First-principles data

At the r2SCAN+rVV10 level, Ag2HgGeSe2S2 (C2, no. 5) shows a bandgap pressure coefficient α_P of 170 meV/GPa, a calculated volume deformation potential of the band gap a_V of -6.80 eV, a calculated logarithmic volume derivative of the minimum direct bandgap of -6.80 eV and a K of 40.0 GPa.